DFT results

Within r²SCAN+rVV10, Rb<sub>2</sub>SbBr<sub>6</sub> [#225] is found to have a bulk modulus B<sub>0</sub> of 18 GPa.
Ca6RhPt [Amm2] was studied in r²SCAN+rVV10, where its bulk modulus B<sub>0</sub> equals 30 GPa.
ReGe<sub>2</sub> [#12] was studied in r²SCAN, where its bulk modulus B<sub>0</sub> equals 172 GPa.
CrIr<sub>2</sub>Zn<sub>2</sub> [#139] was studied in r²SCAN, where its bulk modulus B<sub>0</sub> equals 194 GPa.
La<sub>5</sub>In<sub>3</sub>O [#140] was studied in r²SCAN, where its bulk modulus B<sub>0</sub> equals 46 GPa.
Within r²SCAN, SrPd<sub>2</sub>SnSi [#129] is found to have a bulk modulus B<sub>0</sub> of 93 GPa.
Within r²SCAN, BiScF<sub>6</sub> [#148] is found to have a bulk modulus B<sub>0</sub> of 6 GPa.
Within r²SCAN, Pd<sub>5</sub>AuAs [#123] is found to have a bulk modulus B<sub>0</sub> of 165 GPa.
MnRhPdAl [#119] was studied in r²SCAN, where its bulk modulus B<sub>0</sub> equals 178 GPa.
Within r²SCAN+rVV10, ordered Mg<sub>0.25</sub>Cd<sub>0.75</sub>Te [#215] is found to have a bulk modulus B<sub>0</sub> of 42 GPa.
Within r²SCAN+rVV10, SrAu<sub>2</sub>GeS<sub>4</sub> [#23] is found to have a bulk modulus B<sub>0</sub> of 36 GPa.
BaPdSn<sub>2</sub> [#166] was studied in r²SCAN, where its bulk modulus B<sub>0</sub> equals 55 GPa.
ZnGa2S4 [I-42m] was studied in r²SCAN, where its bulk modulus B<sub>0</sub> equals 53 GPa.
Within r²SCAN, Ba<sub>2</sub>Cu<sub>2</sub>P<sub>2</sub>Te<sub>2</sub>O<sub>13</sub> [#15] is found to have a bulk modulus B<sub>0</sub> of 64 GPa.
Within r²SCAN, Ta<sub>2</sub>V<sub>2</sub>C<sub>3</sub> [#12] is found to have a bulk modulus B<sub>0</sub> of 248 GPa.
β-Na<sub>3</sub>PS<sub>4</sub> was studied in r²SCAN, where its bulk modulus B<sub>0</sub> equals 27 GPa.
Within r²SCAN, InGa<sub>2</sub>N<sub>3</sub> [#9] is found to have a bulk modulus B<sub>0</sub> of 174 GPa.
Within r²SCAN, Ba3IrN3 [P63/m] is found to have a bulk modulus B<sub>0</sub> of 57 GPa.
Within r²SCAN, FeNi<sub>3</sub>Pt [#2] is found to have a bulk modulus B<sub>0</sub> of 214 GPa.
Within r²SCAN+rVV10, antifluorite Rb2Se [Fm-3m] is found to have a bulk modulus B<sub>0</sub> of 16 GPa.
Within r²SCAN, Mg<sub>2</sub>MnAl<sub>3</sub> [#63] is found to have a bulk modulus B<sub>0</sub> of 71 GPa.
NaTlS<sub>2</sub> [#166] was studied in r²SCAN, where its bulk modulus B<sub>0</sub> equals 46 GPa.
La<sub>3</sub>Sc<sub>2</sub>Ga<sub>4</sub> [#12] was studied in r²SCAN, where its bulk modulus B<sub>0</sub> equals 56 GPa.
Ca2CrRuO6 [P21/c] was studied in r²SCAN+U, where its bulk modulus B<sub>0</sub> equals 185 GPa.
Within r²SCAN, B2 HfPd is found to have a bulk modulus B<sub>0</sub> of 163 GPa.
Within r²SCAN+U, SrFeSn(PO4)3 [R-3] is found to have a bulk modulus B<sub>0</sub> of 53 GPa.
BaCo(SO<sub>4</sub>)<sub>2</sub> [#2] was studied in r²SCAN+U, where its bulk modulus B<sub>0</sub> equals 54 GPa.
Within r²SCAN, La<sub>5</sub>Sc<sub>4</sub>Au<sub>4</sub> [#87] is found to have a bulk modulus B<sub>0</sub> of 51 GPa.
IrSiS [P21/c] was studied in r²SCAN, where its bulk modulus B<sub>0</sub> equals 170 GPa.
ScTaRh<sub>6</sub> [#225] was studied in r²SCAN, where its bulk modulus B<sub>0</sub> equals 246 GPa.
Within r²SCAN, Zr<sub>5</sub>FeSb<sub>3</sub> [#193] is found to have a bulk modulus B<sub>0</sub> of 120 GPa.
ScZrIrPt [#216] was studied in r²SCAN, where its bulk modulus B<sub>0</sub> equals 173 GPa.